DFT results

Compound; Functional; Remark; Result
gas-phase reaction AlMe2(O2CH) → AlHMe2 + CO2; ωB97M-V//PBE0-D3(BJ); "not checked against measurements; the saddle lies below the separated products"; "enthalpy of activation at 298 K (one step) 186.5 kJ/mol; one-step Gibbs energy of the transition state relative to the reactants at 298 K and 1 bar 183 kJ/mol; one-step Gibbs energy of the transition state relative to the reactants at 500 K and 1 bar 181 kJ/mol; one-step Gibbs energy of the transition state relative to the reactants at 700 K and 1 bar 180 kJ/mol"
Ir(CH2CHCH2)(CO)* decomposition to Ir(CO)* + CH2CHCH2* on an Si-terminated IrSi(011) slab with axes labelled so that b < a < c; r²SCAN+rVV10//rev-vdW-DF2; the same calculation in rev-vdW-DF2 missed its lab check; forward barrier Ea,fwd, referenced to the adsorbed reactant 0.51 eV